Li4Ge4As3P (R3m)
functional: DFT-r2SCAN
volumetric mass density: 3.974 g/cc
avg. NN distance r_NN: 2.560 angstrom
unit-cell edge length a: 7.398 angstrom
c: 15.18 angstrom
avg. distance from P to its 6 NNs: 2.593 angstrom
avg. distance from As to its 6 NNs: 2.646 angstrom